DFT results

CaIn$_2$O$_4$ [No. 227] was studied in r²SCAN+U, scaled to measurement, where its Mn²⁺ emission energy (r2SCAN+U) equals 2.62 eV.
Within r²SCAN+rVV10, the (001) surface of Ca2Fe7O11 [C2/m] is found to have a surface energy per unit area of 1.65 J m⁻².
Within hybrid DFT (HSE06), CdBeS2 [Pna21] is found to have a calculated minimum direct energy gap of 3.60 eV and a calculated band gap including spin-orbit coupling of 3.58 eV.
Within hybrid DFT (HSE06), Ca$_2$BeN$_2$ [No. 12] is found to have a calculated minimum direct energy gap of 2.28 eV.
Within r²SCAN+U, ScVO3 [Ibca] is found to have an O₂ evolution overvoltage of 1.39 V, a Gibbs free energy change for converting adsorbed OH to adsorbed O of 0.29 eV, a Gibbs free energy of OH adsorption of 0.50 eV and a distance of the descriptor ΔG(*O) − ΔG(*OH) from 1.6 eV of 1.31 eV.
the (20-25) Nb$_2$W$_3$Mo$_2$ surface [No. 166] was studied in DFT (r2SCAN), where its work function φ equals 3.90 eV.
Within hybrid DFT (HSE06), Sr3SeO6 [R-3] is found to have a calculated electronic band gap of 4.76 eV.
BaCd(SeO3)2 [Pnma] was studied in DFT (r2SCAN), where its shear modulus equals 17 GPa and its E equals 45 GPa.
Within DFT (r2SCAN), the (001) Y$_2$ScRu surface [No. 62] is found to have a surface energy per unit area of 1.23 J m⁻².
Within DFT (r2SCAN), Ca$_2$LaTaO$_6$ [No. 4] is found to have a mass density of 6.04 g/cm3, a formation energy ΔE$_{cp}$ relative to the most competing phases of -17 meV atom⁻¹ and an atomization energy per atom of 6.75 eV atom⁻¹.
LaTaO$_4$ [No. 36] was studied in DD-r²SCANH with spin-orbit coupling, where its calculated electronic band gap equals 5.64 eV.
Within DFT (r2SCAN), Hf$_4$Ir$_2$In$_5$ [No. 10] is found to have a total magnetic moment per atom of 0.00 Bohr magnetons per atom.
Within r²SCANh, CdZn$_{15}$Nb$_8$N$_{24}$ [No. 1] is found to have a calculated electronic band gap of 3.05 eV.
Within DFT (r2SCAN), Mg$_8$AlSb$_7$F$_{40}$ [No. 1] is found to have a ΔH$_f$ of -3.11 eV atom⁻¹.
Within DFT (r2SCAN), Sc$_7$Pt$_2$S$_2$ [No. 44] (remark: the magnetic order is undecided) is found to have a maximum atomic magnetic moment μ$_{max}$ of 0.10 μB, a magnetic polarization J of 0.03 T and an abs((N_↑ − N_↓)/(N_↑ + N_↓)) at E$_F$ of 2 %.
Within r²SCAN+rVV10, NaNbSe$_2$ [No. 194] is found to have a calculated minimum direct energy gap of 1.35 eV.